DFT results

lithium metavanadate (R3c); DFT-r2SCAN; volume 9.4 Å³/atom
Mo2CrN6H6 (P63/mcm); r²SCAN+rVV10; formation energy -0.50 eV/atom
Zn2BaP2 (I4/mmm); DFT-HSE06; formation energy -0.79 eV/atom
V5Ta3N10 (Cmcm), (512)-oriented surface; DFT-r2SCAN; surface energy 2.07 J/m2
MoSnO4 (P213); DFT-HSE06; computed least direct gap 3.96 eV
Ir4Ga3As3S6 (R3); DFT-r2SCAN; density 7.96 g/cm³; cohesive energy 4.49 eV/atom
RuAsSe (P21), carriers: holes, per-atom: 0.1; DFT-r2SCAN; superconducting temperature with 0.1 holes per atom in r2SCAN 11.9 K; superconducting temperature by anisotropic theory with 0.1 holes per atom in r2SCAN 12.6 K; electron-phonon coupling λ with 0.1 holes per atom in r2SCAN 0.93; logarithmic mean energy of the phonons that couple with 0.1 holes per atom in r2SCAN 16.5 meV
Lu2SbSe (R-3m); G₀W₀@r²SCAN; lifetime of electrons at 2 eV by G0W0 6.6 fs; inelastic mean free path of electrons at 2 eV by G0W0 3.4 nm; inelastic mean free path of electrons at 5 eV by G0W0 0.9 nm; lifetime of holes at 2 eV by G0W0 18.6 fs; inelastic mean free path of holes at 2 eV by G0W0 8.5 nm
Pb2GeO6 (P42/mnm), temperature: 300, grain: 50; Boltzmann equation in r²SCAN; mean width of the phonons, as a share of their frequency, at 300 K by the Boltzmann equation in r2SCAN 1.89 %; share of the lattice thermal conductivity that is tunnelling between modes at 300 K by the Boltzmann equation in r2SCAN 4.49 %
Cs2ZnSnTe4 (Fddd); DFT-HSE06; computed least direct gap 1.71 eV; computed band gap with spin-orbit coupling 1.47 eV
Al2Ga2Au3CuTe8 (P2/m); DFT-r2SCAN; density 6.35 g/cm³; energy above competing phases 37 meV/atom; cohesive energy 3.14 eV/atom
HfZrO (P31m), element: O, hole: whole; r²SCAN, with a whole hole; first inflection of the O K edge with a whole hole 532.5 eV; first peak of the O K edge with a whole hole 534.4 eV; cross-section at the first peak of the O K edge with a whole hole 1.406 Mb; tallest peak of the O K edge with a whole hole 534.4 eV